Computed values

When N substituting for O paired with the H interstitial in α-Al2O3 (defect charge -1, electron spin 1/2, point symmetry ~C1) is calculated with HSE06 (remark: this charge is never the stable one), the total spin-up minus spin-down population of the Al atoms is 0.02 electrons, the total spin-up minus spin-down population of the H atoms is 0.66 electrons, the total spin-up minus spin-down population of the N atoms is 0.00 electrons and the total spin-up minus spin-down population of the O atoms is 0.32 electrons. We ran HSE06 on O substituting for N paired with the H interstitial in AlN (net charge +1, electron spin 1/2, roughly Cs local symmetry) (remark: this charge is never the stable one) and found that its total spin-up minus spin-down population of the Al atoms is 0.07 electrons, its total spin-up minus spin-down population of the H atoms is 0.53 electrons, its total spin-up minus spin-down population of the N atoms is 0.38 electrons and its total spin-up minus spin-down population of the O atoms is 0.03 electrons.